Computed values

With r²SCAN+rVV10, we obtain for a full inhibitor layer of trichloro(propyl)silane (bound by Si(nPr)Cl3 + H* → SiC3H7Cl2* + HCl) on non-crystalline Si3N4 with 4.3 surface NH2 and 4.3 surface NH per square nanometer (grafting density 2.6 molecules/nm², 1.16 nm² simulation cell) (remark: one patch of a glass that a learned potential made; sensitive to the site; the slab has a lower form) a diameter of the largest gap after removing the most weakly bound molecule of 4.0 Å, a surface coverage θ from the molecules' van der Waals radii of 0.86, a diameter of the widest gap between adsorbed molecules of 2.5 Å and a mean height of the topmost atoms of the molecules above the surface of 5.2 Å.